Computed values

YAuO₂ (yttrium gold oxide) [R3̄m], (112̄0) facet, slab thickness = 12.4 Å
functional: r2SCAN+D3(BJ)
ionization potential: 4.48 eV

Mg₂Cd₃ZnTe₆ (magnesium cadmium zinc telluride) [Cm], neutral Zn on the Mg site (site 2 of 2), 36-atom cell, μi = μi(pure element)
functional: MACE-MPA-0 (machine-learned potential)
E_f: 0.88 eV

Ge₃O₈Sn [C2], Bi-on-Ge substitution (site 2 of 2), substitution level 1/6
functional: PET-OMat-S+D3(BJ) (machine-learned potential)
substitution energy E_sub: 3.29 eV

HfTi2Ga2 [P4/mbm]
functional: r2SCAN+SOC
density of states within about 0.4 eV of the Fermi energy: 0.920 states/eV per atom

intermetallic AuCu₂Zn [P4/mmm], neutral Cu on the Zn site, cell size N_atoms = 32
functional: PBEsol
density of states within about 0.4 eV of the Fermi energy: 0.301 states/eV per atom

V8Ni [I4/mmm]
functional: MACE-MPA-0 (machine-learned potential)
elastic tensor component C44: 42.92 GPa
Poisson's ratio from the Hill-averaged bulk and shear moduli: 0.382
longitudinal sound velocity vl (polycrystalline): 6.276 km/s
polycrystalline transverse sound velocity: 2.743 km/s
θD from elastic constants: 391.4 K

Ni2TlSe2 [I4/mmm], (101) surface, 11.0 Å film
functional: rVV10
density of states within about 0.2 eV of the Fermi energy: 0.874 states/eV per atom

Nb₂Se₃ (niobium selenide) [P3m1], isolated sheet, 1 monolayer
functional: r2SCAN
remark: doubtful
work function Φ: 5.28 eV

Pt3In [I4/mmm], (100) surface, 6.1 Å film
functional: LDA
density of states within about 0.2 eV of the Fermi energy: 0.877 states/eV per atom

ZrMoGe (zirconium molybdenum germanide) [Pnma], (001) facet, slab thickness = 8.3 Å
functional: PBEsol
work function Φ: 4.24 eV

BiIn3Se6 [P21/m], Pb substituting for In (site 2 of 3), 1 in 12
functional: SevenNet-0+D3(BJ) (machine-learned potential)
substitution energy E_sub: 0.54 eV

Ag₂O₃ (silver oxide) [Fdd2], (110) facet, slab thickness = 16.2 Å
functional: TM
electron affinity (EA): 5.99 eV

CGe₆ [R3m], neutral vacancy on the Ge sublattice (site 4 of 12), cell size N_atoms = 42
functional: r2SCAN
density of states within about 0.4 eV of the Fermi energy: 0.187 states/eV per atom

intermetallic Hf₃Zr₅Au₈In₄ [Amm2]
functional: r2SCAN
cell volume per atom: 20.2 Å³/atom

Ti3In [Fm-3m], neutral In vacancy, 32-atom cell
functional: PBEsol
density of states within about 0.4 eV of the Fermi energy: 1.410 states/eV per atom
spin polarisation in the vicinity of the Fermi level: -0.58 %
cell spin magnetic moment: 13.47 μB
maximum spin magnetic moment on a single atom: 1.448 μB

intermetallic CoPt₂Ni(112̄0) surface [R3̄m], slab thickness = 5.3 Å
functional: r2SCAN
net magnetic moment μ: 0.95 μB per atom

AlAsC₂Nb₄(112̄0) surface [P6̄m2], slab thickness = 4.8 Å
functional: r2SCAN
mean distance to the closest neighbouring atom: 2.257 Å
extent of the slab's atomic coordinates along the surface normal: 3.991 Å
shortest nearest-neighbor distance: 2.074 Å

La₂Sc₂Bi₂P (lanthanum scandium bismuth phosphide) [I4/mmm], neutral P on the Bi site, cell size N_atoms = 35
functional: PBEsol
density of states within about 0.4 eV of the Fermi energy: 0.892 states/eV per atom

intermetallic Au₂Al [Cmc2₁]
functional: r2SCAN+D3(BJ)
cell volume per atom: 16.9 Å³/atom

ZrSe₅ (zirconium selenide) [Cmcm]
functional: PET-OMAD-S+D3(BJ) (machine-learned potential)
lowest zone-center optical phonon frequency (negative if imaginary): 28.17 1/cm

HfMnInS₃ (hafnium manganese indium sulfide) [Cmcm]
functional: PBEsol+DMFT
remark: not the ground state
max. long-lived d moment (PM state): 3.757 μB
largest instantaneous d-shell magnetic moment: 3.869 μB

Pb3SnS4 [P21/m], (010) surface, 8.3 Å film
functional: HSE06
γ_surf: 0.14 J m-2

BaSrBi₄S₁₂ (barium strontium bismuth sulfide) [C2/m]
functional: HSE06
computed energy gap: 0.85 eV

intermetallic Zr₃Ti₂Ir₃ [P6₃/mcm], neutral Ti on the Ir site, 32-atom cell, μi = μi(pure element)
functional: r2SCAN+SOC
remark: doubtful: it includes the strain energy of another functional's geometry
E_f: 3.01 eV

HfTiN₂ (hafnium titanium nitride) [R3m], neutral vacancy on the N sublattice (next to 3 Hf and 1 Ti), 28-atom cell, μi = μi(pure element)
functional: r2SCAN
remark: doubtful
E_f: 3.89 eV

BaIrRhSi₂ (barium iridium rhodium silicide) [I4̄m2]
functional: r2SCAN
computed energy gap: 0.00 eV

intermetallic Sc₂Pt₂Ga, thin (100)-oriented layer, around 8 Å in thickness, indices relative to the ordered structure's axes, outermost Ga exchanged for Al
functional: HSE06
work function Φ: 4.22 eV

GaS (gallium sulfide) [R3̄m], Cr-on-S substitution, x_Cr = 25%
functional: optPBE-vdW
remark: doubtful
cell spin magnetic moment: 0.250 μB
maximum spin magnetic moment on a single atom: 0.250 μB

Ag2CuTiS4 [I-42m]
functional: SOGGA
remark: doubtful: the average over energy may be far from the value at the Fermi level itself, and can even change the other way
density of states within about 0.4 eV of the Fermi energy: 0.547 states/eV per atom

SrCu₂O₃ (strontium copper oxide) [Cmmm], Se-on-O substitution (6-fold site), substitution level 1/18
functional: PBEsol
density of states within about 0.4 eV of the Fermi energy: 0.309 states/eV per atom

intermetallic Pt₂Pd [I4/mmm]
functional: PBEsol
unit cell dimension a: 2.762 Å
lattice parameter c: 11.68 Å

Al₃AsSb₂(100) surface [I4̄m2], slab thickness = 6.4 Å
functional: HSE06
computed energy gap: 0.50 eV